Task: estimate the LDA result for ordered Mg1.5Zn0.5OS (Pmm2) (remark: doubtful: the cell and its end members may not have kept one structure).
Answer: excess enthalpy over a mechanical mixture of Pmmn Mg2OS and Pmmn Zn2OS -34.70 meV atom⁻¹